{"compound": "tetragonal Ga4SnSb2Se", "space_group": "I-4", "method": "r²SCAN+rVV10", "volume [Å³ per atom]": 27.6}
{"compound": "FeAlO3", "space_group": "R-3", "method": "r²SCAN", "remark": "without scattering by spins", "lattice thermal conductivity along a at 300 K by the Boltzmann equation in r2SCAN [W/(m K)]": 14.55, "lattice thermal conductivity along b at 300 K by the Boltzmann equation in r2SCAN [W/(m K)]": 14.55, "lattice thermal conductivity along c at 300 K by the Boltzmann equation in r2SCAN [W/(m K)]": 14.29, "mean lattice thermal conductivity with one isotope of each element at 300 K by the Boltzmann equation in r2SCAN [W/(m K)]": 14.51, "lattice thermal conductivity in its best direction at 300 K by the Boltzmann equation in r2SCAN [W/(m K)]": 14.55}
{"compound": "L12 NiPt3 (221)", "space_group": "Pm-3m", "method": "r²SCAN", "surface energy [J/m²]": 1.91}
{"compound": "trigonal Fe4AlGe", "space_group": "P3m1", "method": "r²SCAN", "largest atomic moment [μB]": 2.81, "magnetisation [T]": 1.50, "size of the spin polarisation at Fermi level [%]": 57, "lead of parallel spins over the best other order [meV per magnetic atom]": 29}
{"compound": "orthorhombic BaAu2SnS4", "space_group": "C222_1", "method": "r²SCAN+rVV10", "formation energy [eV per atom]": -0.89}
{"compound": "trigonal Cd5Se4S", "space_group": "P3m1", "method": "HSE06 with spin-orbit coupling where it matters, averaged at 300 K, over all directions", "mean hole mass in HSE06 [mₑ]": 0.80}
{"compound": "monoclinic TeSe5", "space_group": "C2", "method": "r²SCAN", "shear modulus [GPa]": 8, "Young's modulus [GPa]": 20}
{"compound": "monoclinic LiGaGe2Se6", "space_group": "Cc", "method": "HSEsol", "net magnetic moment [μB per atom]": 0.00}